First-principles data

1. orthorhombic tantalum(V) oxide in Pmmn, ε_[001] = -2%, uniaxial: r2SCAN lattice constant a 3.847 Å, b 13.04 Å, c 3.799 Å, mass per unit volume 7.704 g cm⁻³, average nearest-neighbor distance 1.926 Å, minimum distance from O to its nearest neighbors 1.901 Å [observed: unstrained Ta2O5 (rhombic): density 8.2 g/cm³]
2. Zn4S3Se in P-4m2, at 16 GPa: r2SCAN lattice constant a 3.671 Å, c 10.35 Å, mass per unit volume 5.197 g cm⁻³, average nearest-neighbor distance 2.235 Å